Calculated properties

Calculations on a substrate-free HfO2 film with a thickness of 6 cation layers, cut parallel to the (010) plane of the polar Pca21 crystal (P ∥ c, 2 HCl(ads) per face, 26 Å² cell) with HSE06 on r2SCAN+rVV10 geometries (remark: not checked against measurements; sensitive to the arrangement of H; the k-mesh can miss a band edge) yield an electron affinity measured from the bulk E_C to the mean of the two surface vacuum levels of 3.37 eV.